Calculations on cobalt metal [P6$_3$/mmc] ([2$\bar{1}$$\bar{1}$0] tensile deformation with full transverse and shear relaxation) with DFT (PBEsol) yield a minimum Co–Co distance at maximum stress among atoms that are neighbors in the unstrained crystal of 2.43 Å and a largest separation of initially neighboring cobalt atoms at the highest stress reached of 2.66 Å.